zinc blende ZnS (at the equilibrium lattice parameters) was studied in r²SCAN+rVV10, where its effective coordination number of Zn equals 4.0, its mean bond length of Zn equals 2.325 Å, its effective coordination number of S equals 4.0 and its mean bond length of S equals 2.325 Å.
Hf(CH3)Cp2 adsorbed on Hf/N-terminated HfN(100) was studied in rev-vdW-DF2, where its net Bader charge on the adsorbate equals -0.30 e, its work function change on adsorption (one adsorbate per 1.54 nm²) equals -0.28 eV and its highest harmonic wavenumber of the adsorbate equals 3173 cm-1.
An O atom (bonded to 3 In at 2.07 to 2.09 Å) in amorphous In-Ga oxide (In:Ga = 2:1) (defect-free, quenched sample 6) was studied in HSE06 on r²SCAN geometries (remark: such values missed their lab check; a learned potential made the glass), where its quadrupole coupling C_Q of ¹⁷O equals 4.70 MHz.
Within HSE06, a regular Hf atom (as a self-trapping site) near the interface of HfO2/SiO2 on Si(001) (model 2) (5.0 Å into the amorphous HfO2 from interface 2, the first interface of SiO2 with HfO2, at a site bonded to 6 O, Fermi level at the VBM of Si) (remark: one site in one model; not checked against measurements) is found to have a formation energy from the neutral site as built (charge 0) of 0.00 eV.
Within rev-vdW-DF2, an ordered monolayer of the sulfonic acid C18H38O3S (R-SO3H → RSO3* + H*, R = octadecyl, H* on a surface anion) on pristine AlN(10-10) (4.32 molecules/nm², 2 per cell) is found to have a number of gauche bonds in the tails of 0 per cell, a mean number of bonds to the surface of 1.5 per molecule and a mean bond length from the molecule's O to the surface's Al of 1.85 Å.
Within ωB97X-D3(BJ), gaseous AsCl2(NiPr2) (name: dichloro(diisopropylamino)arsine) is found to have a Hirshfeld charge on the As atom of 0.35 e, a Hirshfeld charge on each Cl atom of -0.17 e and a Hirshfeld charge on the diisopropylamido ligand of -0.01 e.
the short-circuited Ir/PbTiO3/Ir heterostructure (tetragonal P4mm film, all layers (001)-oriented) (16 cation planes thick, ending in TiO2 below and PbO above, fcc Ir strained to fit the film, abrupt single-domain model, polarized away from the top interface, at the interface that the polarization points toward) was studied in r²SCAN+rVV10 (remark: not checked against measurements), where its distance from the film's outermost cations to the electrode's first plane equals 1.92 Å, its buckling of the electrode's first plane equals 0.00 Å, its Bader charge of the nearer half of the electrode equals -0.36 e/nm², its mean Bader charge of the film's outermost O equals -1.17 e and its greatest height of the film's O beyond its outermost cations equals -0.22 Å.
Within binary-encounter-Bethe (BEB) theory on Hartree-Fock orbitals with an ωB97M-V threshold, gaseous SiH(NEt2) (name: (diethylamido)hydridosilicon) (remark: this method missed its lab check) is found to have a peak total electron-impact ionization cross section of 16.5 Å².
Within BEEF-vdW on rescaled rev-vdW-DF2 geometries, atomic P on the Si-terminated PtSi(011) surface (axes b < a < c, 1.3 P atoms/nm², most stable site) (remark: the same calculation in rev-vdW-DF2 missed its lab check on pure metals) is found to have an adsorption energy (P taken from gaseous PH3 minus 3/2 H2, negative if exothermic) of -0.23 eV.
Within r²SCAN ΔSCF on HSE06 geometries, an added Al atom (bonded to 5 O at 1.84 to 1.91 Å; 0.3 Å into the amorphous In2O3 from the interface) at Al on In's site with added H (charge +1; 1.0 Å into the amorphous HfO2 from the interface) in a stack of amorphous HfO2 on amorphous In2O3 (remark: atoms' shifts narrowly missed their lab check; one small model of the interface) is found to have a core-level Al 2p binding energy (from the valence band maximum of amorphous In2O3, calibrated to one measured line) of 72.49 eV.
An O atom (bonded to 3 Ga; 2.89 Å from the defect) at an O vacancy (charge +2; the missing O was bonded to 3 Ga; nearest metals Ga at 1.6 Å, Ga at 2.2 Å, Ga at 2.6 Å, Ga at 3.3 Å and Ga at 3.4 Å) in amorphous Ga-Zn-O with Ga:Zn = 5:1 was studied in r²SCAN (remark: not checked against measurements; a learned potential made the glass; includes a lasting rearrangement of the glass; without the cell's charged background, about 0.2 eV higher per unit of positive charge; with the core hole its sign may differ), where its initial-state O 1s binding-energy shift (relative to its element's mean in the defect-free film) equals 0.29 eV and its initial-state O 1s binding-energy shift (relative to the same atom without the defect) equals 0.01 eV.
an O vacancy near the interface of SiO2 on Si(111) (2.5 Å into the amorphous SiO2 from interface 2, at a site bonded to 2 Si) was studied in HSE06 (remark: one site in one model; one charge is only metastable; the carrier is trapped on other atoms nearby; its rebonding leaves an atom further out short of a bond; the defect moves or rebonds away from this site; this method missed its lab check; includes rebonding), where its mass-weighted displacement ΔQ between the charge states (+1/0) equals 11.6 amu^½ Å.
Within r²SCAN+rVV10, an adsorbed Cu monomer on a pseudomorphic Ag double layer on Ru(0001) (remark: the adatom is metastable, as it's lower once it enters or rearranges the surface; the added element's arrangement is assumed) is found to have a distance to the nearest Ag atom (at its lowest site) of 2.51 Å, a height above the clean surface's outermost atom (at its lowest site) of 1.98 Å, a Bader charge (at its lowest site) of 0.10 e and a magnitude of its Hirshfeld spin moment (at its lowest site) of 0.00 μB.
cleavage of the Ti–O bond of Ti(OSiH3)2(OH)–OSiH3, a molecular model of titanium silicate, by H2O2 in aqueous solution with retention of the O–O linkage (plus 3 explicit H2O, etchant conc. 1 M, route beginning with attachment of the incoming group to the metal) was studied in LC-ωPBE-D3(BJ)/SMD//B3LYP-D4 (remark: this method missed its lab check; the change with temperature is unreliable; the metal has fewer neighbors than in many solids, so may react far more easily than its film; the metal may hold too few waters; ωB97M-V's barriers on metals are below measured ones; forms with a further bridge, which can be much lower, were left out), where its log10 of the Eyring rate per bond in s⁻¹ (80 °C, 1 mol/L of etchant) equals 3.9.
a single Mn adatom on monolayer h-BN under 1.5% of biaxial tension was studied in r²SCAN+rVV10, where its distance to the nearest B atom (at its lowest site) equals 3.71 Å, its height above the clean surface's outermost atom (at its lowest site) equals 3.45 Å, its Bader charge (at its lowest site) equals 0.05 e and its magnitude of its Hirshfeld spin moment (at its lowest site) equals 5.02 μB.
An O atom (bonded to 4 In; 3.01 Å from the defect) at an O vacancy (charge 0; the missing O was bonded to 4 In; nearest metals In at 1.7 Å, In at 2.2 Å, In at 2.3 Å, In at 2.6 Å and In at 3.8 Å) in a-In2O3 was studied in HSE06 on r²SCAN geometries (remark: such values missed their lab check; a learned potential made the glass; it may ionize in a larger cell; includes a lasting rearrangement of the glass), where its quadrupole coupling C_Q of ¹⁷O equals 2.21 MHz.
Within r²SCAN on HSE06 geometries, Al on Hf's site next to Ta on Hf's site in monoclinic HfO2 (P21/c) (charge -1, spin 1/2, about C1 symmetry) is found to have a net spin on all the Al atoms of 0.00 electrons, a net spin on all the Hf atoms of 0.12 electrons, a net spin on all the O atoms of 0.26 electrons and a net spin on all the Ta atoms of 0.61 electrons.
the step Ir(cyclo-CH2CHCHCHCHCH)(MeCp)* → Ir(MeCp)* + cyclo-CH2CHCHCHCHCH* on Ir(100) was studied in harmonic transition-state theory on r²SCAN+rVV10//rev-vdW-DF2 (remark: the same calculation in rev-vdW-DF2 missed its lab check on barriers; a bond is so stretched that an adsorbate may be little more than its pieces; an adsorbate's ring lies on the surface, and has nearly left its metal; the barrier may be too low, as DFT didn't follow the whole path), where its log10 of the forward rate constant in s⁻¹ (200 °C) equals 7.9, its log10 of the forward rate constant in s⁻¹ (300 °C) equals 8.7 and its log10 of the forward rate constant in s⁻¹ (400 °C) equals 9.3.
O adatom on Si-precovered (17.7 per nm²), Si-terminated Mo3Si(110) (periodic surface cell of 1.35 square nanometres) was studied in r²SCAN+rVV10//rev-vdW-DF2 (remark: the same calculation in rev-vdW-DF2 missed its lab check on clean surfaces; the search may have missed a lower arrangement of the layer), where its formation energy (against H2O(g) and H2(g)) equals -1.65 eV and its change in adsorption energy from the clean surface (positive if weaker) equals -1.05 eV.
the reaction AlH3Br* + ZrBr3* → ZrHBr3* + AlH2Br* on Al-terminated D023-ZrAl3(110) was studied in RPBE//rev-vdW-DF2 (remark: this method puts whole depositions too far uphill), where its reaction energy (each species adsorbed separately) equals -0.81 eV.
Within r²SCAN on HSE06 geometries, Ga_Al–N_O in θ-Al2O3 (C2/m, #12) (charge 0, spin 1/2, on the Al site with 4 O at a mean 1.77 Å and the O site with 3 Al at a mean 1.79 Å, about C1 symmetry, nucleus: O with 3 Al at 1.75 to 1.88 Å, 2.85 Å from the atom with the most spin) (remark: in a test radical the isotropic part was over 25% off the all-electron value) is found to have an isotropic ¹⁷O hyperfine coupling a of -2.68 MHz and an axial ¹⁷O hyperfine coupling b (A∥ = a + 2b) of -2.69 MHz.
Ta at the Σ17 (410) symmetric tilt grain boundary ([001] tilt axis) in fcc Cu (one impurity atom per 0.79 nm²) was studied in r²SCAN (remark: not checked against measurements), where its free-surface segregation energy from a substitutional site in bulk Cu (negative if bound) (solute left where the cleavage finds it) equals 0.56 eV.
An In atom (bonded to 6 O; 2.77 Å from the defect) at interstitial H (charge +1; as a hydroxyl; nearest metals In at 2.6 Å, In at 2.6 Å, In at 2.6 Å, In at 2.8 Å and In at 3.2 Å) in amorphous In-Ga-O with In:Ga = 3:1 was studied in LAK on r²SCAN geometries (remark: such values missed their lab check, which had only other elements; a learned potential made the glass; includes a lasting rearrangement of the glass; the sign means little, as η is near 1), where its quadrupole coupling C_Q of ¹¹⁵In equals -118 MHz.
The etch step (*Si)2(*SiH)Si• + CF3I(g) → (*Si)2(*SiH)SiI + CF3(g) (the dangling bond taking I from CF3I) on Si(100)-(2×1), with one H on each dimer atom (1.18 nm² cell) was studied in HSE06-D3(BJ)//r²SCAN+rVV10 (remark: for a side route, as the step probably has no barrier; its k-points omit Γ, so the gap may be too wide), where its theoretical gap of the thin slab with its surface states (at the transition state) equals 1.01 eV.